formula; system; theory; remark; result
organosilicate glass (SiCOH) with two methyl groups to three Si (modelled as Si27C18O45H54); reaction Si-CH3 + NH3 → Si-NH2 + CH4 of one molecule with one Si-CH3 bond, at one 1.83 Å bond picked for a low transition state, with the attacked Si bonded to 3 O and 1 C, and the leaving C to 3 H and 1 Si at angles of 110°, 110° and 112° to the bond; PBE0-D3(BJ) on r2SCAN+rVV10 geometries; "not checked against measurements; the glass is a bond-switching model"; E(pre-reaction complex) − E(empty glass) − E(free molecule) 0.31 eV
beta-NiAl; point defect Sc_{Ni}; DFT (PBEsol); not checked against measurements; principal value of the isotropic elastic dipole tensor, P (positive = expansive) 14.7 eV
aqueous Si–Si hydrolysis of the silicon model cluster Si(SiH3)2(OH)–SiH3; 1 further explicit water, in pure water, direct path with no adduct; DLPNO-CCSD(T)/CBS//B3LYP-D4 plus ωB97M-V/SMD solvation; this method missed its lab check; "Gibbs energy of activation at 25 °C taken as the largest increase from the reactants or any preceding minimum 145.7 kJ mol⁻¹; log10 of the per-bond transition state theory rate in s⁻¹ at 25 °C in pure H2O -12.7"
AlN(0001), with NH2 on three in four of the top Al atoms and NH3 on the rest; etch step *Al + *NH2 + HCl(g) + H2O(g) → *Al-Cl + H2O(g) + NH3(g) (HCl turning NH2 into NH3, with H2O as the proton's relay), 1.00 nm² cell; r2SCAN+rVV10; "not checked against measurements; the polar slab has an unscreened field"; "activation energy from an intermediate 1.36 eV; energy of the transition state relative to the isolated reactants -0.41 eV; energy barrier of the back reaction from the adsorbed products 1.39 eV"
the aqueous equilibrium [In(H2O)6]³⁺ + C3H10N2 ⇌ [In(C3H11N2)(OH)(H2O)4]³⁺ + H2O; ligand, in any protonation state: 1,3-diaminopropane; r2SCAN-D4/SMD//B3LYP-D4 with no outer waters; "the same calculation in ωB97M-V/SMD missed its lab check; the method's mean absolute error on like measurements is 8.8 log units"; base-10 logarithm of the binding constant K at 25 °C 16.2
gas-phase ion-pair formation e⁻ + Ti(NCO)(OMe)3 → Ti(OMe)3⁺ + NCO⁻ + e⁻; -; ωB97M-V//ωB97X-D3(BJ); not checked against measurements; minimum energy thermochemically required for the reaction at 0 K 7.50 eV
loss of one H atom from adsorbed CH3NCH2 to the N/Ti-terminated TiN(100) surface, leaving CH2NCH2* and H*; -; harmonic transition-state theory on optB88-vdW//rev-vdW-DF2; the same calculation in rev-vdW-DF2 missed its lab check on barriers; "log10 k_fwd (s⁻¹) at 200 °C 4.0; log10 k_fwd (s⁻¹) at 300 °C 5.4; log10 k_fwd (s⁻¹) at 400 °C 6.3; log10 of the backward rate constant in site⁻¹ s⁻¹ at 300 °C and unit coverages 11.2; log₁₀ of the surface reaction probability per collision from the gas phase at 300 °C -2.0"
aqueous conversion of [WO(HO2)(O2)2(H2O)]⁻ (distorted pentagonal bipyramidal, singlet, ligand bound by 5 O, protonated at O) to [WO(HO2)(O2)2]⁻ (pentagonal pyramidal, singlet, ligand bound by 5 O, protonated at O); "balanced by liquid water; ligand, in any protonation state: peroxide"; PBE0-D3(BJ)/SMD//B3LYP-D4 with no outer waters; "not checked against measurements; a structure keeps a stray imaginary mode"; ΔG°(25 °C) -8.2 kJ mol⁻¹